DFT results

In3Al3P5Sb in Cm, neutral vacant phosphorus site (site 1 of 5), 36-atom cell, from the pure elements by r²SCAN => E_f 4.22 eV